Computed values

PBEsol predicts that Y₄AgAu₃Te₂ (Imm2, no. 44) has a calculated band-gap energy of 0.00 eV. PBEsol gives Hf3ZrV4Sn4 (Amm2) a calculated band-gap energy of 0.00 eV.